Task: estimate the PBE+D3(BJ) result for SiO2 (silicon(IV) oxide) [P6222, #180] (remark: doubtful: it includes the strain energy of another functional's geometry).
Answer: energy relative to the C2/c structure 6.65 meV/atom

Q: What does MACE-MPA-0 (machine-learned potential) give for CaIrO3-type magnesium metagermanate?
A: The energy relative to the C2/c structure is 169.5 meV/atom.